Crystal; Space group; Case; Functional; Remark; Result
BaZnSn; No. 12; -; OFR2; -; N(E) within ~0.2 eV of E_F 0.150 states/eV per atom
Ag8Al; No. 139; -3% biaxial strain parallel to (110); GFN1-xTB (tight binding); -; "energy relative to the unstrained structure 7.534 meV atom⁻¹; average in-plane stress (tensile positive) -2.434 GPa"
AgInSeTe; No. 24; -; r2SCAN+SOC; doubtful: it includes the strain energy of another functional's geometry; heat of formation -0.4 eV/atom
TiNb2; Cmmm; -; PET-MAD-S 1.6 (machine-learned potential); -; lowest optical phonon frequency at Γ (imaginary shown as negative) 58.34 cm^-1
CeIr; No. 194; -; RPA@r2SCAN; doubtful: it includes the strain energy of another functional's geometry; heat of formation -0.8 eV/atom
Au3BiSe4; C2/m; -; HSE06; -; atomic volume 24 A^3/atom
Pb3ZnSTe3; No. 160; -; HSE06; doubtful: this method may have relaxed the cell to another structure than the given one; calculated E_gap 0.6 eV
Rb2NaCdF6; No. 225; -; GGA-PBEsol; -; "isotropic aggregate V_P 3.836 km s⁻¹; shear sound speed (polycrystalline) 2.049 km s⁻¹; θ_D from elastic constants 267.4 K"
Ba2Rh2Zn; No. 166; -; SevenNet-0 (machine-learned potential); doubtful: it relaxed to a cell whose proportions differ from the given one's by over 8%; "C11 57.04 GPa; C12 28.05 GPa; C13 0.01 GPa; C33 -0.03 GPa; C44 -0.01 GPa"
AsSeCl; No. 186; -; HSE06+D3(BJ); -; calculated E_g^dir 1.713 eV
LaYW2N6; No. 38; -; DD-PBE0; -; calculated E_gap 2.1 eV
Cd3Zn3S2Te4; P3m1; +3.38% shear strain between [1-100] and [0001]; evGW0@r2SCAN; -; calculated E_gap 1.1 eV